DFT results

[r2SCAN+rVV10] film of HfTe3 (001) on Au (100): separation work = 1.06 J/m^2, shortest interatomic distance across the interface = 2.75 Å, contact potential difference = -0.320 eV
[r2SCAN+rVV10] film of K2O (110) on MgF2 (110), fit 2: separation work = 1.20 J/m^2, shortest interatomic distance across the interface = 1.99 Å, interface dipole potential step ΔV = -4.16 eV
[r2SCAN+rVV10] film of TiB (001) on FeNi (101): separation work = 4.25 J/m^2, shortest interatomic distance across the interface = 2.04 Å, contact potential difference = -1.44 eV
[r2SCAN+rVV10] I-42d AgAlS2(110) on Fm-3m CaF2(110), fit 3: separation work = 0.844 J/m^2, shortest interatomic distance across the interface = 1.73 Å, interface dipole potential step ΔV = 2.68 eV